DFT results

crystal  symmetry  case  theory  remark  computed band gap [eV]
YTaSe4  P-4m2, no. 115  -  DFT-LDA  -  0.00
LiBiPb2O6  R3, no. 146  -1% biaxial strain in the (0001) plane  HSE06@PBE  doubtful: the step to a band edge, which was taken from another method's bands, may not hold here  1.42
cubic rubidium tin iodide  -  -  DFT (PBEsol)  doubtful: the gap is so narrow that the bands may be crossed or inverted  0.13
Hf4Ni7Ge6  Im-3m, no. 229  +1.5% biaxial strain in the (001) plane  DFT-LDA  -  0.00